(31-44) twin boundary of HCP Ti / PBEsol + Landauer transport (remark: the same calculation in r2SCAN missed its lab check; its magnetic state is unsure) / specific resistance of one spin channel alone (spin up) 4.55 fΩ m² / specific resistance of one spin channel alone (spin down) 4.55 fΩ m²